Calculated properties

DFT-HSE06 predicts that Pt$_2$NiGe$_3$ [R3m] has a DOS within ~0.2 eV of E$_F$ of 0.378 states/eV per atom.
r²SCAN+D3(BJ) predicts that Nb$_5$Se$_2$ [I4/mmm] (fixed Nb$_5$Te$_2$ cell) has a DOS within ~0.2 eV of E$_F$ of 0.830 states/eV per atom.
BEEF-vdW predicts that Sc$_4$ZrCd$_5$ [P4/mmm] has a DOS within ~0.2 eV of E$_F$ of 1.123 states/eV per atom.
DFT (LDA) predicts that Mo$_4$WAl [C2/m] ((001)-plane biaxial strain: -2%) has a DOS within ~0.2 eV of E$_F$ of 0.557 states/eV per atom.
HSE12s gives ordered TiS$_{1.5}$Te$_{0.5}$ [P3m1] (at 2 GPa) a DOS within ~0.2 eV of E$_F$ of 0.240 states/eV per atom.
LDA+SOC predicts that UMo$_4$C$_4$ [I4/m] has a DOS within ~0.2 eV of E$_F$ of 0.784 states/eV per atom.
MVS predicts that PdCoAu6 [I4/mmm] has a DOS within ~0.2 eV of E$_F$ of 0.659 states/eV per atom, a spin polarization ratio near the Fermi energy of -58.24 % and a highest spin magnetic moment among all atomic sites of 2.199 μB.
DFT-HSE06 gives Cd5Sn3 [P4/mmm] a DOS within ~0.2 eV of E$_F$ of 0.352 states/eV per atom.